With r2SCAN+rVV10, we obtain for (0001)-oriented wurtzite-type Al0.67Sc0.33N between Ru(0001) electrodes at zero bias (8 cation planes thick, ordered alloy with zigzag chains of the rarer cation, hcp Ru strained to fit the film, abrupt single-domain model, with 1/3 N added for each outermost cation at its top interface, polarized toward the top interface) (remark: not checked against measurements) a top-contact Schottky barrier for electrons minus that of the stoichiometric contact of 0.15 eV. Calculations on a polar Pca2_1 Hf0.5Zr0.5O2(001) slab between the O faces of two IrO2(100) electrodes shorted together (8 cation planes thick, ordered alloy, rutile IrO2 strained to fit the film, abrupt single-domain model, polarization counted from cubic fluorite, with 1 O added for each outermost cation at its top interface, polarized toward the top interface) with LDA on r2SCAN+rVV10 geometries (remark: not checked against measurements; carriers spilled into the film in r2SCAN+rVV10, so barriers and fields reflect a pinned band edge, not the interface; the reference film became distorted at an interface) yield a top-contact Schottky barrier for electrons minus that of the stoichiometric contact of 3.07 eV. With RPBE on r2SCAN+rVV10 geometries, we obtain for an orthorhombic (Pca2_1) ZrO2(001) ferroelectric capacitor with W(110) electrodes at zero bias (8 cation planes thick, bcc W strained to fit the film, abrupt single-domain model, polarization counted from cubic fluorite, with 1/2 N added for each outermost cation at its top interface, polarized away from the top interface) (remark: not checked against measurements) a top-contact Schottky barrier for electrons minus that of the stoichiometric contact of -0.09 eV. Calculations on a shorted MFM stack of RuAl(110)/o-Hf0.5Zr0.5O2(001) (Pca21)/RuAl(110) (8 cation planes thick, ordered alloy, CsCl-type RuAl strained to fit the film, abrupt single-domain model, polarization counted from cubic fluorite, with 1 O added for each outermost cation at its top interface, polarized away from the top interface) with r2SCAN+rVV10 (remark: not checked against measurements; an electrode reconstructed) yield a top-contact Schottky barrier for electrons minus that of the stoichiometric contact of 0.05 eV.